| formula | system | method | remark | result |
|---|---|---|---|---|
| a bilayer of GaSe-type GaInS2 (S-Ga-In-S from the bottom) on PtSe2 in AbC BccB stacking | sites lettered from the bottom, anions in capitals, strained to a common lattice | HSE06-D3(BJ) on r2SCAN+rVV10 geometries | not checked against measurements; sensitive to the layer spacing, which this method didn't relax | energy relative to AbC AbbA stacking 18.59 meV per unit cell |
| bilayer of GaSe-type Ga2SSe (Se-Ga-Ga-S from the bottom) on ZrS2 with its upper layer shifted 1/6 of the cell's long diagonal from AbC CaaC stacking | A/B/C positions listed from the lowest plane, anions capitalized, commensurate cell from straining to a common lattice, AbC AbbA is at 1/3 | r2SCAN+rVV10 | not checked against measurements | energy relative to AbC AbbA stacking 43.67 meV per unit cell; d_int (distance between the layers' facing atomic planes) 3.469 angstrom; out-of-plane potential difference (top minus bottom, in vacuum) -94.6 mV |